First-principles data

## BiCd2ZrO6 (R3)
r²SCAN results
computed Eg: 0.00 eV

## Ca3LaZn8 (P3m1)
r²SCAN results
ε2 at 3 eV excluding the intraband (Drude) term: 7.0
ε2 at 5 eV excluding the intraband (Drude) term: 6.0